First-principles data

The reaction PH2(tBu) → C4H10P* + H* (by P-H scission, with the H going to the surface's O, opening one of the surface's Si-O bonds; PH2(tBu) = (tert-butyl)phosphine) on SiO2 (amorphous, dried, strained exposed Si, 1.4 free OH/nm²) (1.45 nm² periodic slab, gas held at 10 Pa) was studied in transition-state theory on rev-vdW-DF2//r2SCAN+rVV10 (remark: this method missed its lab check on sticking probabilities; one patch of a glass that a learned potential made; the product can fall back, so it assumes a further step that takes 1 s; the slab has a lower form), where its log10 of net reaction events per site per second at 150 °C, disregarding competing reactions equals 0.2, its log10 of net reaction events per site per second at 250 °C, disregarding competing reactions equals -2.3, its log10 of net reaction events per site per second at 350 °C, disregarding competing reactions equals -4.0 and its log10 of net reaction events per site per second at 450 °C, disregarding competing reactions equals -5.2.